Computed values

Compound, Space group, System, Functional, Result
Na2Bi2O2SSe, Cmm2, Cmm2 order, DFT-r2SCAN, formation enthalpy -1.06 eV/atom
NbZrW2C4, Imma, Imma order with 46% unlike pairs, MACE-MPA-0 (machine-learned potential), volume 11.2 Å3/atom
La5As4Bi, R-3m, -, DFT-r2SCAN, electronic density of states near the Fermi level (within about 0.2 eV) 0.124 states/eV per atom
Mn4Co3Pt, P4/mmm, on the lattice of Mn4Co3Ni, DFT-PBEsol, electronic density of states near the Fermi level (within about 0.2 eV) 0.784 states/eV per atom; spin polarization around the Fermi energy 70.25 %; max. atomic spin moment m_s 3.182 μB; magnetocrystalline anisotropy energy E_MCA (positive favors an easy axis) 0.124 meV/atom; magneto-crystalline anisotropy energy (MAE) per volume (positive values favour an easy axis) 1.766 MJ/m³; orbital moment of the most magnetic element 0.016 μB